{"compound": "rock salt MgO", "system": "C replacing O, net spin 0 μB at charge +6 and 1 μB at charge +5", "method": "HSE06", "remark": "it has rearranged away from the named sites; one charge is never the lowest (negative U); an unsure charge correction; such barriers missed their lab check, and real ones can be far lower", "Marcus barrier for electron capture in charge state +6 [eV]": 2.11, "Eb,p (classical, CC diagram, q = +5 before capture) [eV]": 0.58, "Marcus-theory energy barrier to hole capture, initial charge +5 [eV]": 0.52}
{"compound": "amorphous InGaZnO4 slab bearing 6.9 OH per square nanometer of surface", "system": "band of the bend of OH bonded to Ga and In (the higher in wavenumber of 2 such; one mode per cell) at the reacting site before the step O-SiH2(NHtBu)* + H2O → O-SiH2(OH)* + tBuNH2 (earlier: SiH2(NHtBu)2 binds at O-H and loses NHtBu as tBuNH2), 1.2 nm² cell", "method": "rev-vdW-DF2", "remark": "not checked against measurements; one small patch, and a learned potential made the glass", "infrared band strength per cell for out-of-plane polarisation [km/mol]": 7.4}
{"compound": "the reaction CH2CCHCCH* → CHCCHCCH* + H* on Ir(100)", "method": "rev-vdW-DF2", "C-H separation at the saddle point for the dissociating bond [Å]": 1.49, "magnitude of the TS imaginary frequency with the slab atoms held fixed [cm^-1]": 882, "Bader charge on the adsorbate in the transition state (net) [e]": -0.69, "zero-point vibrational energy correction to the forward reaction barrier [eV]": -0.16}
{"compound": "the reaction Rh(hfac)(CO)2* → Rh(hfac)(CO)* + CO* on Rh(111) precovered with 15.9 Zn per nm²", "system": "1.57 nm² cell, hfac: hexafluoroacetylacetonate", "method": "RPBE//rev-vdW-DF2", "remark": "the barrier may be too high, as the path starts above the reactants' lowest state", "ETS − E(gas-phase reactant) [eV]": 1.55, "transition-state energy relative to that on the clean surface, both referenced to the gas phase [eV]": 1.69}
{"compound": "anatase TiO2", "system": "missing Ti atom, net spin 1 μB at charge -1 and 0 μB at charge -2, in a metastable form at charge -1", "method": "r²SCAN", "remark": "one charge is never the lowest (negative U); such values missed their lab check", "effective harmonic phonon energy of the q = -1 potential energy curve in the -1/-2 configuration coordinate diagram [meV]": 27, "lattice relaxation energy in charge state -2, starting from the relaxed structure of charge state -1 [eV]": 1.68, "Huang–Rhys factor for lattice relaxation after the charge-state change -1 → -2, evaluated in charge state -2": 33, "effective harmonic phonon energy of the q = -2 potential energy curve in the -1/-2 configuration coordinate diagram [meV]": 47}
{"compound": "bare 4H-SiC(11-20)", "system": "C atom (in C4H12NSi; bonded to 3 H and N; one of 2 alike) of reacted SiMe3(NMe2) (split into C4H12NSi (on C and Si) and CH3 (on Si)), coverage 0.93 per nm²", "method": "r2SCAN ΔSCF on r2SCAN+rVV10 geometries", "remark": "its lab check passed, but had no case like this; other products may be lower", "C 1s BE (vs. E_vac of the adsorbate-free surface, one-point calibration to experiment) [eV]": 291.17, "EB(C 1s) − EB(substrate C 1s) [eV]": 3.36, "initial-state component of the C 1s binding energy shift with respect to the substrate line [eV]": 1.92, "relaxation contribution to the C 1s chemical shift with respect to the substrate peak [eV]": 1.44}
{"compound": "gas-phase dissociative ionization e⁻ + NbF5(SMe2) → NbF4(SMe2)⁺ + F + 2 e⁻", "method": "B2GP-PLYP-D3(BJ)//ωB97X-D3(BJ)", "remark": "not checked against measurements", "thermochemical threshold Eth(0 K) [eV]": 12.40}
{"compound": "amorphous InGaZnO_x (In/Ga/Zn molar ratio 1/2/1)", "system": "Ga atom (neighbours O at 1.87, 1.90 and 1.92 Å; H at 1.57 Å; nearest metal Zn at 3.00 Å; 1.57 Å from the defect) at an O vacancy holding one H (charge +1; as H on metal; the missing O was bonded to 2 Ga and 1 Zn; nearest metals Ga at 1.6 Å, Zn at 2.6 Å, Ga at 2.7 Å, Ga at 2.9 Å and Ga at 3.1 Å)", "method": "HSE06 on r2SCAN geometries", "remark": "such values missed their lab check; a learned potential made the glass", "⁷¹Ga quadrupolar coupling constant C_Q [MHz]": 29.5, "EFG asymmetry parameter η": 0.71}